Computed values

At the DFT (PBEsol) level, Nb (Fd-3m, cubic) shows an electronic DOS in a window of about ±0.2 eV centered on the Fermi energy of 0.992 states/eV per atom.

According to DD-PBE0, AlGa3S4F4 (P3m1) has a calculated band gap Eg of 5.79 eV.